First-principles data

With DFT (r2SCAN), we obtain for a neutral Si-site vacancy (VSi) (site 4 of 10) in monoclinic GeSi5 in Cm (calculated in a cell of 36 atoms) a calculated gap between the highest occupied and lowest unoccupied levels of 0.000 eV. Calculations on In replacing Cd (InCd) in rhombohedral CdSnF6 in R-3 (sublattice concentration 1/4) with MACE-MPA-0 (machine-learned potential) (remark: doubtful: it relaxed to a cell whose proportions differ from the given one's by over 8%) yield a ΔE_sub of -1.01 eV. With DFT (PBEsol), we obtain for triclinic Sn3PtS6Se2 in P1 a calculated widest DOS gap near the Fermi level EF of 0.582 eV and a calculated gap between the highest occupied and lowest unoccupied levels of 0.582 eV. Calculations on the (010) surface of orthorhombic molybdenum diphosphide (MoP2) in Cmc21 (slab thickness = 5.6 Å) with DFT (PBE) yield an electronic DOS in a window of about ±0.2 eV centered on the Fermi energy of 0.566 states/eV per atom.